Calculated properties

With r²SCAN, we obtain for an O atom (bonded to 2 Ga and 1 Zn; 3.21 Å from the defect) at an O vacancy holding one H (charge +1; as H on metal; the missing O was bonded to 1 Ga and 2 Zn; nearest metals Ga at 1.5 Å, Zn at 2.0 Å, Zn at 2.6 Å, Ga at 2.9 Å and Ga at 2.9 Å) in amorphous phase of InGaZnO4 (3 K/ps quench) (remark: such values missed their lab check; a learned potential made the glass; includes a lasting rearrangement of the glass; the sign means little, as η is near 1) a quadrupole coupling C_Q of ¹⁷O of 4.79 MHz and a field-gradient asymmetry η of 0.97.

With r²SCAN, we obtain for an O atom (bonded to 1 In and 2 Ga; 2.72 Å from the defect) at an O vacancy holding one H (charge -1; as H on metal; the missing O was bonded to 3 In and 1 Zn; nearest metals Ga at 1.6 Å, In at 1.7 Å, In at 2.4 Å, Zn at 3.0 Å and In at 3.6 Å) in amorphous In-Ga-Zn oxide (In:Ga:Zn = 2:1:1) (remark: such values missed their lab check; a learned potential made the glass; metals trap two of the electrons, and in HSE06 such forms are almost never as stable as charge +1) a quadrupole coupling C_Q of ¹⁷O of 4.72 MHz and a field-gradient asymmetry η of 0.57.

With LAK on r²SCAN geometries, we obtain for an O atom (bonded to 2 In and 1 Zn; 2.82 Å from the defect) at an O vacancy (charge +2; the missing O was bonded to 3 In and 2 Zn; nearest metals In at 2.0 Å, In at 2.4 Å, Zn at 2.5 Å, Zn at 2.7 Å and In at 2.7 Å) in indium zinc oxide (amorphous, 1 In per 1 Zn) (remark: such values missed their lab check; a learned potential made the glass) a quadrupole coupling C_Q of ¹⁷O of 3.43 MHz.

With LAK on r²SCAN geometries, we obtain for an O atom (bonded to 1 In, 2 Ga and 1 Zn; 2.46 Å from the defect) at an O vacancy holding one H (charge +1; as H on metal; the missing O was bonded to 2 In, 1 Ga and 1 Zn; nearest metals In at 1.8 Å, Zn at 2.2 Å, Ga at 2.2 Å, In at 2.5 Å and Zn at 3.4 Å) in amorphous In-Ga-Zn-O (In:Ga:Zn = 1:3:6) (remark: such values missed their lab check; a learned potential made the glass; includes a lasting rearrangement of the glass; the sign means little, as η is near 1) a quadrupole coupling C_Q of ¹⁷O of 2.55 MHz.